First-principles data

DD-RSH-CAM predicts that RbAuCdS2 (space group Pcca, #54) has a calculated largest energy gap near the Fermi level of 3.762 eV and a calculated E_gap (HOMO-LUMO) of 3.762 eV. In the lab, RbAuCdS2 (orthorhombic) shows a band gap of 2.81 eV. HSE gives a neutral missing Gd atom (V_{Gd}) in Gd2Si2O7 (space group C2/m, #12) (33-atom host supercell) a calculated largest energy gap near the Fermi level of 5.458 eV, a calculated E_gap (HOMO-LUMO) of 0.000 eV, a total magnetic moment per cell of 32 Bohr magnetons and a maximum local spin moment of 6.844 Bohr magnetons.